Computed values

Calculations on KZn₄As₃ [P4/mmm, no. 123] with PET-OMat-S (machine-learned potential) yield a bulk modulus of 28 GPa.
Calculations on LuSeO₃F [P1̄, no. 2] with PBEsol yield a mean electron mass of 1.64 electron masses.
Calculations on NiCo₆Ge [P6̄m2, no. 187] with r2SCAN yield a net moment of 1.37 μB per atom.
With PBEsol, we obtain for Li₃POSe₃ [Cm, no. 8] a computed band gap of 2.09 eV.